| Compound | Space group | System | Theory | Remark | Result |
|---|---|---|---|---|---|
| Co₅Ag₂Cu | P3m1, No. 156 | - | DFT-PBE | - | electronic density of states near the Fermi level (within about 0.2 eV) 0.798 states/eV per atom; spin polarization near the Fermi level -59.93 %; maximum atom-resolved spin moment 1.661 Bohr magnetons |
| Nb₂AsP | Imm2, No. 44 | (001) biaxial strain, ε = +1.6% | TPSS | doubtful | electronic density of states near the Fermi level (within about 0.2 eV) 0.166 states/eV per atom; mean carrier speed at the Fermi energy 3.250 10⁵ m/s |
| Na₃LiS₄ | P3m1, No. 156 | (0001) biaxial strain, ε = +1% | PBEsol+D3(BJ) | - | total energy per atom referenced to zero strain 1.026 meV atom⁻¹; ⟨σ_∥⟩ (tension positive) 0.836 GPa |
| Cd₅ZnO₆ | P3̄m1, No. 164 | - | DFT-PBE | doubtful: it includes the strain energy of another functional's geometry | formation energy per atom -1.11 eV per atom |
| ZrS2 | - | sheet, +0.75% uniaxial strain along a shortest lattice vector | PET-MAD-S 1.6 (machine-learned potential) | without LO-TO splitting | highest phonon wavenumber at q = 0 (without LO–TO splitting) 336 cm^-1 |
| BeGa₂O₄ | P2₁/m, No. 11 | (001) biaxial strain, ε = +3.6% | DFT-PBE | - | calculated bandgap 2.35 eV |
| NdBC | I4mm | on the lattice of LaBC | DFT-PBEsol | - | mean nearest-neighbor separation 1.795 Å; avg. NN distance at the Nd site (10 neighbors) 2.861 Å |
| WMo3N4 | P-3m1 | - | DFT-PBE | - | electronic density of states near the Fermi level (within about 0.2 eV) 0.434 states/eV per atom |
| In₄PAs₂Sb | Cm, No. 8 | (001) biaxial strain, ε = -0.75% | MACE-MPA-0 (machine-learned potential) | - | total energy per atom referenced to zero strain 0.726 meV atom⁻¹; ⟨σ_∥⟩ (tension positive) -0.513 GPa |
| CaPbTi₂O₆ | P4/mmm, No. 123 | - | DFT-PBE | - | calculated lowest direct band-gap energy E_dir 2.029 eV |
| InGaN₂ | P4̄m2, No. 115 | (001) biaxial strain, ε = -3% | GFN1-xTB (tight binding) | - | total energy per atom referenced to zero strain 9.812 meV atom⁻¹; ⟨σ_∥⟩ (tension positive) -3.581 GPa |
| BaCaTi₂O₆ | P4/mmm, No. 123 | under 4 GPa pressure | DFT-PBE | - | cell volume per atom 12.1 Å3/atom |